optB88-vdW//rev-vdW-DF2 gives the elementary step HCOOH* + * → HCOO* + H* on Ru(10-11) (remark: not checked against measurements) a reaction energy (each species adsorbed separately) of -1.08 eV.

r2SCAN+rVV10//rev-vdW-DF2 gives the reaction CH3OH* → CH2OH* + H* on Mo(110) precovered with 2.7 CH2CHCH2 per nm² (1.12 nm² cell) (remark: not checked against measurements) a reaction energy (each species adsorbed separately) of -0.49 eV.

rev-vdW-DF2//r2SCAN+rVV10 gives the reaction SiMe3(NHSiMe3) → C6H18NSi2* + H* (by C-H scission; SiMe3(NHSiMe3) = hexamethyldisilazane) on bare W(110) (1.13 nm² cell) (remark: not checked against measurements) a reaction energy (from the separated reactants to the adsorbed products) of -2.07 eV.

rev-vdW-DF2//r2SCAN+rVV10 predicts that the reaction [C2H3O2]* + Zr(NMe2)4 → NMe2* + [C2H3O2]Zr(NMe2)3* (Zr(NMe2)4 = tetrakis(dimethylamido)zirconium) at a full inhibitor layer of acetic acid (bound by AcOH → C2H3O2* + ½ H2; 6.7 per nm²), less one molecule per cell, on pristine Cu(111) (A = 1.48 nm² per cell) (remark: not checked against measurements) has a reaction energy (from the separated reactants to the adsorbed products) of -0.74 eV.

HSE06-D3(BJ)//r2SCAN+rVV10 gives the reaction MoCl5 → MoCl4* + Cl* at a full inhibitor layer of aniline (bound by aniline + OH* → C6H6N* + H2O; 3.6 per nm²) on wurtzite CoO(0001) with 5.7 bridging OH per nm² (a model of native cobalt oxide) (A = 1.40 nm² per cell) (remark: not checked against measurements; other bonds change too) a reaction energy (from the separated reactants to the adsorbed products) of -3.18 eV.

RPBE//rev-vdW-DF2 predicts that the reaction N(CH3)3* → CH3N(CH2)CH3* + H* on Al-terminated θ-CuAl2(001) (remark: not checked against measurements) has a reaction energy (each species adsorbed separately) of 0.28 eV.

r2SCAN+rVV10//rev-vdW-DF2 predicts that the reaction SiH4* + Cl* → SiH3* + HCl* on Si-terminated C54-TiSi2(111) precovered with 10.3 Cl per nm² (in-plane cell area 1.36 nm²) (remark: not checked against measurements; the surface itself rearranges; the layer rearranges into a lower form than its reference; an adsorbed state may be short-lived; the layer has a lower arrangement that the search missed; may include a further rebuilding of the surface) has a reaction energy (each species adsorbed separately) of 0.98 eV.

RPBE//rev-vdW-DF2 predicts that the reaction cyclo[CH2CH2CHCHCH]* → CpH* + H* on Si-terminated TiSi(210) (axes b < c < a) (remark: not checked against measurements) has a reaction energy (each species adsorbed separately) of 0.49 eV.